DFT results

ScPtIn (space group P6̄2m), r2SCAN-relaxed structure by PBEsol + Boltzmann transport with a constant mean free path (remark: the same calculation in r2SCAN missed its lab check; so anisotropic that a polycrystal's value can lie far from the mean) => nH(295 K) from the magnitude of the mean Hall coefficient 1.36 ×10²² cm⁻³, Hall mobility at 295 K normalized to a 1 nm mean free path 3.05 cm²/(V s)
Pt₅GaP (space group P4/mmm), r2SCAN-relaxed structure by r2SCAN+SOC + Boltzmann transport with a constant mean free path (remark: the same calculation in r2SCAN missed its lab check; the lattice has imaginary phonons at 295 K in one or more functionals) => nH(295 K) from the magnitude of the mean Hall coefficient 2.54 ×10²² cm⁻³, Hall mobility at 295 K normalized to a 1 nm mean free path 0.600 cm²/(V s)
BaIr2Si2 (space group P21/c), r2SCAN structure, axes b < c < a by r2SCAN + Boltzmann transport with a constant mean free path (remark: this method missed its lab check; the bands' parts of the mean Hall coefficient nearly cancel, so unequal scattering could change even its sign; so anisotropic that a polycrystal's value can lie far from the mean) => nH(295 K) from the magnitude of the mean Hall coefficient 1.90 ×10²² cm⁻³, Hall mobility at 295 K normalized to a 1 nm mean free path 0.925 cm²/(V s)
BaNi2P2 (space group I4/mmm), r2SCAN structure by r2SCAN + Boltzmann transport with a constant mean free path (remark: this method missed its lab check; the bands' parts of the mean Hall coefficient nearly cancel, so unequal scattering could change even its sign; so anisotropic that a polycrystal's value can lie far from the mean) => nH(295 K) from the magnitude of the mean Hall coefficient 10.8 ×10²² cm⁻³, Hall mobility at 295 K normalized to a 1 nm mean free path 0.552 cm²/(V s)
Zr₂NiAs₂ (space group P6₃/mmc), r2SCAN-relaxed structure by HSE06 + Boltzmann transport with a constant mean free path (remark: the same calculation in r2SCAN missed its lab check) => nH(295 K) from the magnitude of the mean Hall coefficient 0.224 ×10²² cm⁻³, Hall mobility at 295 K normalized to a 1 nm mean free path 6.25 cm²/(V s)
NbBe₃ (space group R3̄m), r2SCAN-relaxed structure by HSE06 + Boltzmann transport with a constant mean free path (remark: the same calculation in r2SCAN missed its lab check) => nH(295 K) from the magnitude of the mean Hall coefficient 1.91 ×10²² cm⁻³, Hall mobility at 295 K normalized to a 1 nm mean free path 1.65 cm²/(V s)
BaPtSi (space group P2₁3), r2SCAN-relaxed structure by HSE06 + Boltzmann transport with a constant mean free path (remark: the same calculation in r2SCAN missed its lab check) => nH(295 K) from the magnitude of the mean Hall coefficient 0.441 ×10²² cm⁻³, Hall mobility at 295 K normalized to a 1 nm mean free path 3.21 cm²/(V s)
Mg3Au (space group P-3c1), r2SCAN structure by r2SCAN+SOC + Boltzmann transport with a constant mean free path (remark: the same calculation in r2SCAN missed its lab check) => nH(295 K) from the magnitude of the mean Hall coefficient 4.40 ×10²² cm⁻³, Hall mobility at 295 K normalized to a 1 nm mean free path 0.787 cm²/(V s)
Ni₂SbTe₂ (space group P6₃/mmc), r2SCAN-relaxed structure by r2SCAN+SOC + Boltzmann transport with a constant mean free path (remark: the same calculation in r2SCAN missed its lab check; without dispersion, so weakly bound layers or chains may lie too far apart; so anisotropic that a polycrystal's value can lie far from the mean) => nH(295 K) from the magnitude of the mean Hall coefficient 2.44 ×10²² cm⁻³, Hall mobility at 295 K normalized to a 1 nm mean free path 1.12 cm²/(V s)
Zr₅SiSb₃ (space group P6₃/mcm), r2SCAN-relaxed structure by r2SCAN + Boltzmann transport with a constant mean free path (remark: this method missed its lab check) => nH(295 K) from the magnitude of the mean Hall coefficient 0.399 ×10²² cm⁻³, Hall mobility at 295 K normalized to a 1 nm mean free path 5.47 cm²/(V s)
LiZnGe (space group P6̄m2), r2SCAN-relaxed structure by r2SCAN+SOC + Boltzmann transport with a constant mean free path (remark: the same calculation in r2SCAN missed its lab check; so anisotropic that a polycrystal's value can lie far from the mean) => nH(295 K) from the magnitude of the mean Hall coefficient 0.710 ×10²² cm⁻³, Hall mobility at 295 K normalized to a 1 nm mean free path 3.46 cm²/(V s)
LuPtIn (space group P6̄2m), r2SCAN-relaxed structure by r2SCAN+SOC + Boltzmann transport with a constant mean free path (remark: the same calculation in r2SCAN missed its lab check; so anisotropic that a polycrystal's value can lie far from the mean) => nH(295 K) from the magnitude of the mean Hall coefficient 2.01 ×10²² cm⁻³, Hall mobility at 295 K normalized to a 1 nm mean free path 1.78 cm²/(V s)
LiPt₂ (space group Fd3̄m), r2SCAN-relaxed structure by r2SCAN+SOC + Boltzmann transport with a constant mean free path (remark: the same calculation in r2SCAN missed its lab check) => nH(295 K) from the magnitude of the mean Hall coefficient 3.73 ×10²² cm⁻³, Hall mobility at 295 K normalized to a 1 nm mean free path 1.26 cm²/(V s)
BaPdSi₃ (space group I4mm), r2SCAN-relaxed structure by PBEsol + Boltzmann transport with a constant mean free path (remark: the same calculation in r2SCAN missed its lab check) => nH(295 K) from the magnitude of the mean Hall coefficient 11.2 ×10²² cm⁻³, Hall mobility at 295 K normalized to a 1 nm mean free path 0.362 cm²/(V s)
MoNi₄ (space group I4/m), r2SCAN-relaxed structure by LAK + Boltzmann transport with a constant mean free path (remark: the same calculation in r2SCAN missed its lab check) => nH(295 K) from the magnitude of the mean Hall coefficient 6.24 ×10²² cm⁻³, Hall mobility at 295 K normalized to a 1 nm mean free path 0.913 cm²/(V s)
CaBe2Ge2-type SrPt₂As₂, r2SCAN-relaxed structure by PBEsol + Boltzmann transport with a constant mean free path (remark: the same calculation in r2SCAN missed its lab check; so anisotropic that a polycrystal's value can lie far from the mean) => nH(295 K) from the magnitude of the mean Hall coefficient 2.41 ×10²² cm⁻³, Hall mobility at 295 K normalized to a 1 nm mean free path 1.61 cm²/(V s)